DFT results

BEEF-vdW run on AuLaSb2 (P4/nmm, No. 129) finished: longitudinal wave velocity v_l = 3.25 km s⁻¹, transverse speed of sound = 1.70 km s⁻¹, T_Debye = 187 K
HSE06 with spin–orbit coupling run on Ga2GeO5 (Pnnm), holes (remark: The holes are so heavy that they may hop rather than move in bands, which the calculation assumes) finished: (PF/τ)_max (900 K) = 15 ×10¹⁰ W/(m K² s)